Simulation summary

In experiments on ZnS (β, zincblende, F-43m), the band gap is 3.84 eV. GGA-PBE gives 15R-zinc sulfide (R3m) a computed direct band gap of 2.039 eV.
PBE+U predicts that CdNi2Nb2O9 (Cmc21) has an average volume per atom of 12.6 Å3/atom.
GGA-PBEsol predicts that TiTa6 (R-3) (+1.5% biaxial strain in the (0001) plane) has an a of 12.44 Å, a lattice parameter c of 2.775 Å, a mass per unit volume of 15.18 g/cm³, an average nearest-neighbor distance ⟨d_NN⟩ of 2.775 Å, a minimum first-shell distance around Ta of 2.775 Å and a maximum first-shell bond length around tantalum of 2.885 Å.
GGA-PBEsol predicts that NiIn3 (P63/mmc) has an enthalpy of formation of 0.11 eV per atom.
PET-MAD-S 1.6 (machine-learned potential) predicts that ordered In0.5Al0.5P0.5As0.5 (P3m1) (+1.5% uniaxial strain along [11-20]) has a lowest zone-centre optic mode frequency (negative when imaginary) of 73.37 1/cm.
GGA-PBE gives Mg6Zn2PN (P4/mmm) (on the lattice of Mg6Zn2BN) a bulk modulus B_0 of 81 GPa.
PET-OMAD-S+D3(BJ) (machine-learned potential) gives Ga3AlP3Sb (P3m1) (+1.5% biaxial strain in the (10-10) plane) a strain energy per atom of 4.163 meV/atom and a mean in-plane stress (negative in compression) of 2.049 GPa.
GGA-PBEsol predicts that CdZnAsCl (R3m) (at 1.5 GPa) has an average volume per atom of 24.3 Å3/atom.